DFT results

Compound; Symmetry; Method; Bulk modulus [GPa]
Cd2HgTe3; P3m1; GGA-PBE; 35
Ag2GaAlO4; P-3m1; GGA-PBE; 145
monoclinic GeHf5N8; Pm; PET-OMAD-S+D3(BJ) (machine-learned potential); 143
La2Pd4Ga3Al3; P6/mmm; PET-OMat-S (machine-learned potential); 101